Simulation summary

formula; symmetry; case; theory; result; experiment
Au5Cr; Cmmm; biaxial ε∥ = -2.25%, (001) plane; HSE06; net magnetization 0.00 μ_B/atom; -
GeSi4C4Sn; P3m1; -; r2SCAN; incompressibility 156 GPa; -
BiPd3; Pmmn; -; r2SCAN; density of states within about 0.2 eV of the Fermi energy 0.482 states/eV per atom; -
ZrRuNiAl; F-43m; -; HSE06; volume per atom 14.7 Å^3/atom; -
Cu2InPSe4; I-42m; -; vdW-DF-cx; volume per atom 24.2 Å^3/atom; -
Ag2LiCsBr4; I222; -; PBEsol; ΔHf -1.08 eV/atom; -
AlGa6P3As4; R3m; -; r2SCAN; ΔHf -0.50 eV/atom; -
Co2YSi2; I4/mmm; using the YAu2Si2 cell parameters; PBEsol; "density of states within about 0.2 eV of the Fermi energy 0.672 states/eV per atom; spin polarization P close to the Fermi level 20.65 %; maximum local spin moment 0.591 μ_B; intraband plasma frequency ωp (isotropic average) 4.218 eV; Drude ħω_p (ab-plane component) 4.051 eV; c-axis Drude plasma frequency 4.534 eV"; -
full-Heusler FeCo2Si; -; uniaxially strained by -1.2% along [001]; LDA; volume per atom 10.3 Å^3/atom; -
Zn2BeS2Te; P3m1; -; mBEEF; ΔHf -0.70 eV/atom; -
Mg3Cd; Pm-3m; -; r2SCAN+rVV10+SOC; ΔHf -0.05 eV/atom; Mg3Cd (D019, P63/mmc): formation enthalpy -22 kJ/mol
Pb6S3Se2Te; P3m1; -; LDA; volume per atom 32.8 Å^3/atom; -